{"formula": "Au8Ga3Sn2", "sg": "C2/m", "case": "(100) surface plane, 13.4 Å film", "xc": "DFT-PBEsol", "remark": "doubtful", "electronic DOS in a window of about ±0.2 eV centered on the Fermi energy [states/eV per atom]": 0.385}